1. rhombohedral Mg2HfSbO6 (R3, no. 146): r2SCAN meta-GGA mean atomic volume 11.5 Å³ per atom
2. tetragonal YNb2Ru3 (P4/mmm, no. 123): r2SCAN meta-GGA mean atomic volume 17.3 Å³ per atom